Computed values

r2SCAN run on low-density a-InGaZnO4 (5.24 g/cm³) with interstitial O, at a site where it rests at charge 0 as a peroxide ion, with O bonded to Ga at 1.93 Å, In at 2.14 Å, and O bonded to In at 2.24 Å, Zn at 2.31 Å, In at 2.31 Å (remark: a learned potential made the glass; not checked against measurements, and a related check on crystals missed; a single hole may be bound too weakly; one site in one model) finished: charge-state transition level (−/0) under the CBM = 0.55 eV, charge-state transition level (2−/−) under the CBM = 0.71 eV, acceptor ionization energy (−/0) = 0.72 eV, charge-state transition level (2−/−) referenced to the VBM = 0.56 eV